GGA-PBEsol predicts that wurtzite-derived Mg$_2$PN$_3$ (+1% uniaxial strain along [001], other dimensions held) has a lowest optical-branch frequency at the BZ center (negative for an imaginary mode) of 226.4 cm-1, an ε$_∞$ (isotropic average) of 4.309 and a n$_{avg}$ (long-wavelength limit, mean over directions) of 2.076.
GGA-PBEsol gives BeCd3Se4 [I-42m] a lowest optical-branch frequency at the BZ center (negative for an imaginary mode) of 47.76 cm-1.
BEEF-vdW gives Zr3O [R-3c] a lowest optical-branch frequency at the BZ center (negative for an imaginary mode) of 108.9 cm-1.
PET-OMat-S (machine-learned potential) predicts that Au$_{10}$CoNi [I4/mmm, no. 139] (remark: not the ground state) has a lowest optical-branch frequency at the BZ center (negative for an imaginary mode) of 36.16 cm-1.
PET-OMAD-S+D3(BJ) (machine-learned potential) gives GeTiO$_4$ [Cmmm, no. 65] (on the lattice of GeSiO4) a lowest optical-branch frequency at the BZ center (negative for an imaginary mode) of -155.8 cm-1.
r²SCAN gives Zr$_3$GeO$_8$ [I$\bar{4}$2m, no. 121] (+2% biaxial strain in the (110) plane, other dimensions held) a lowest optical-branch frequency at the BZ center (negative for an imaginary mode) of 111.8 cm-1, an ε$_∞$ (isotropic average) of 4.802 and a n$_{avg}$ (long-wavelength limit, mean over directions) of 2.191.
HSE gives Ir$_3$Ga$_2$Al [P4/mmm, no. 123] (+1.5% biaxial strain in the (001) plane) a lowest optical-branch frequency at the BZ center (negative for an imaginary mode) of 69.33 cm-1.
GGA-PBEsol gives CdMg$_3$ZnS$_2$Te$_3$ [Cm, no. 8] (-2.4% biaxial strain in the (001) plane, other dimensions held) a lowest optical-branch frequency at the BZ center (negative for an imaginary mode) of 32.03 cm-1.